Calculations on tin substituting for hafnium in hafnon (HfSiO₄) (charge -2, atom: Sn with 8 O at 2.31 to 2.51 Å, part of the defect) with HSE06 ΔSCF on r2SCAN geometries (remark: such values missed their lab check, which had only other elements) yield a Sn 3d core-level binding energy shift relative to substitutional Sn on the Hf site in charge state 0 of -3.47 eV.

With r2SCAN ΔSCF, we obtain for tin substituting for gallium neighboring interstitial oxygen in InGaZnO₄ (P2/m, #10) (Ga and Zn ordered in rows, charge -1, atom: Sn with 6 O at 1.93 to 2.17 Å, part of the defect) (remark: such values missed their lab check, which had only other elements) a Sn 3d core-level binding energy shift relative to substitutional Sn on the Ga site in charge state +1 of -1.65 eV, a Sn 3d initial-state CLS vs. Sn_Ga (q = +1) of -1.66 eV and a final-state contribution to the Sn 3d core-level shift relative to Sn on the Ga site in charge state +1 of 0.01 eV.

With r2SCAN ΔSCF, we obtain for Sn on In's site next to a vacancy of In in bixbyite In2O3 (Ia-3) (charge -2, on the In site with 6 O at 2.18 Å and the In site with 6 O at 2.13 to 2.23 Å, atom: Sn with 6 O at 2.01 to 2.20 Å, part of the defect) (remark: such values missed their lab check, which had only other elements) a Sn 3d core-level binding energy shift relative to substitutional Sn on the In site in charge state +1 of -1.15 eV, a Sn 3d initial-state CLS vs. Sn_In (q = +1) of -1.14 eV and a final-state contribution to the Sn 3d core-level shift relative to Sn on the In site in charge state +1 of -0.01 eV.

Calculations on vanadium (V, which isn't a vacancy) on Sn's site in rutile SnO2 (P42/mnm) (charge +1, atom: Sn with 6 O at 2.03 to 2.15 Å, 3.2 Å from the defect) with PBEsol ΔSCF on r2SCAN geometries (remark: such values missed their lab check, which had only other elements) yield a ΔEB(Sn 3d) relative to the perfect crystal of 0.49 eV.

With PBEsol ΔSCF on r2SCAN geometries, we obtain for Ge on Si's site next to Sn on Si's site in diamond cubic Si (Fd-3m) (charge 0, atom: Sn with 3 Si at 2.53 Å and 1 Ge at 2.57 Å, part of the defect) (remark: such values missed their lab check, which had only other elements; one k-point can split like atoms by about 0.3 eV) a Sn 3d core-level binding energy shift relative to substitutional Sn on the Si site in charge state 0 of 0.00 eV.

Calculations on tin substituting for silicon neighboring a fluorine interstitial defect in quartz (SiO₂) (P3₂21, #154) (charge -1, atom: Sn with 4 O at 1.95 to 1.99 Å and 1 F at 1.99 Å, part of the defect) with HSE06 ΔSCF on r2SCAN geometries (remark: such values missed their lab check, which had only other elements) yield a Sn 3d core-level binding energy shift relative to substitutional Sn on the Si site in charge state 0 of -1.69 eV.

Calculations on carbon substituting for oxygen neighboring tin substituting for hafnium in m-HfO₂ (charge -2, on the O site with 4 Hf at 2.14 to 2.25 Å, atom: Sn with 1 C at 2.05 Å and 5 O at 2.07 to 2.34 Å, part of the defect) with HSE06 ΔSCF on r2SCAN geometries (remark: such values missed their lab check, which had only other elements) yield a Sn 3d core-level binding energy shift relative to substitutional Sn on the Hf site in charge state 0 of -1.37 eV.

Calculations on the tin–vacancy pair in diamond-cubic Ge (Fd3̄m, #227) (at the measured lattice, charge -2, atom: Sn with 6 Ge at 2.84 to 2.85 Å, part of the defect) with HSE06 ΔSCF on r2SCAN geometries (remark: such values missed their lab check, which had only other elements; one k-point can split like atoms by about 0.3 eV) yield a Sn 3d core-level binding energy shift relative to substitutional Sn on the Ge site in charge state 0 of -0.23 eV.

With HSE06 ΔSCF on r2SCAN geometries, we obtain for a substitutional oxygen impurity neighboring a substitutional tin impurity in C (Fd3̄m, #227) (charge -2, atom: Sn with 1 O at 1.82 Å and 7 C at 1.93 to 2.55 Å, part of the defect) (remark: such values missed their lab check, which had only other elements) a Sn 3d core-level binding energy shift relative to substitutional Sn on the C site in charge state 0 of -2.48 eV.

With PBEsol ΔSCF on r2SCAN geometries, we obtain for Sn on Ga's site next to a vacancy of Ga in wurtzite GaN (P63mc) (charge -2, atom: Sn with 4 N at 1.96 to 2.13 Å, part of the defect) (remark: such values missed their lab check, which had only other elements) a Sn 3d core-level binding energy shift relative to substitutional Sn on the Ga site in charge state +1 of -1.38 eV.

With PBEsol ΔSCF on r2SCAN geometries, we obtain for Cu on Zn's site next to Sn on Zn's site in wurtzite ZnO (P63mc) (charge +1, atom: Sn with 4 O at 1.95 to 2.04 Å, part of the defect) (remark: such values missed their lab check, which had only other elements; less sure, as charge may have moved towards the hole) a Sn 3d core-level binding energy shift relative to substitutional Sn on the Zn site in charge state +2 of -0.70 eV.

Calculations on a Sn atom (bonded to 6 O at 2.04 to 2.09 Å; 6.5 Å into the rutile SnO2 from the interface) in a stack of amorphous SiO2 on rutile SnO2(101) with PBEsol ΔSCF on HSE06 geometries (remark: atoms' shifts narrowly missed their lab check; one small model of the interface) yield a core-level Sn 3d binding-energy shift (relative to the mean line inside the rutile SnO2) of -0.09 eV, an initial-state part of the Sn 3d shift (relative to the mean line inside the rutile SnO2) of -0.09 eV and a final-state (screening) part of the Sn 3d shift (relative to the mean line inside the rutile SnO2) of 0.00 eV.

Calculations on a hydrogen interstitial defect neighboring a hydrogen interstitial defect in romarchite (SnO) (charge +2, atom: Sn with 3 O at 2.11 to 2.22 Å, 2.5 Å from the defect) with r2SCAN ΔSCF (remark: such values missed their lab check, which had only other elements) yield a ΔEB(Sn 3d) relative to the perfect crystal of 0.44 eV, an initial-state contribution to the Sn 3d core-level shift relative to the perfect crystal of 0.60 eV and a final-state term of the Sn 3d CLS (referenced to the defect-free bulk) of -0.16 eV.